DFT results

Task: estimate the HSE06+D3 result for Bi2Si3S9 in P63/m.
Answer: theoretical electronic band gap 2.82 eV

Q: What does optB88-vdW give for Ti3SiB in Cmcm, No. 63?
A: The theoretical electronic band gap is 0.00 eV.

Q: What does HSE06 give for Au6In5Bi in R32 (+4.5% uniaxial strain along [1-100], other dimensions held)?
A: The theoretical electronic band gap is 0.00 eV.

Q: What does HSE06 give for BaSi7P10 in P1, No. 1 (+1.6% isotropic strain within the (001) plane)?
A: The theoretical electronic band gap is 1.47 eV.

Task: estimate the evGW0@PBEsol result for NaF5 in I41/amd.
Answer: theoretical electronic band gap 2.19 eV

Q: What does TASK give for NaAg2AlF6 in Fm-3m, No. 225?
A: The theoretical electronic band gap is 4.28 eV.

Q: What does GW (G0W0 from r²SCAN) give for AgNaIn2S4 in I-42m, No. 121?
A: The theoretical electronic band gap is 2.19 eV.

Task: estimate the r2SCAN result for Ca2NbO3 in Immm, No. 71 (using the Ca2VO3 cell parameters) (remark: doubtful: a missing or small moment may come from starting with too little spin, or none).
Answer: theoretical electronic band gap 0.00 eV

Q: What does HSE06 give for Ag2AsOF5 in Imm2, No. 44 (under biaxial strain of +2% in the (001) plane, other dimensions fixed)?
A: The theoretical electronic band gap is 3.34 eV.

Task: estimate the SG4 result for TiTa5Ge3 in R3 (-0.8% biaxial strain in the (0001) plane).
Answer: theoretical electronic band gap 0.00 eV

Task: estimate the PBEsol result for Ba2MnVO6 in Fm-3m, No. 225 (pressure: 10 GPa).
Answer: theoretical electronic band gap 0.00 eV

Q: What does GW (G0W0 from r²SCAN) give for InGaF6 in R-3?
A: The theoretical electronic band gap is 8.47 eV.